Simulation summary

uncovered W(110) compared with a SiOCH surrogate, methylated amorphous SiO2 carrying 2.8 Si-bound CH3 and 1.4 OH per nm², initial uptake of bis(ethylcyclopentadienyl)ruthenium after the inhibitor butanal (100 Pa; a layer with a one-molecule gap in each cell wherever it stays), precursor supplied at 10 Pa
functional: transition-state theory on optB88-vdW//r2SCAN+rVV10 (no better than guessing on published processes)
remark: r2SCAN+rVV10 missed its lab check on sticking probabilities; first steps on ideal surfaces, not a film's selectivity; one patch of a glass that a learned potential made; the slab may have a lower form; this approach missed its lab check on selectivity; uptake on SiOCH may be too high; uptake on W(110) may be too high
log10 of the uptake rate ratio of W(110) to SiOCH at 250 °C: 13.4
log10 of the uptake rate ratio of W(110) to SiOCH at 350 °C: 10.4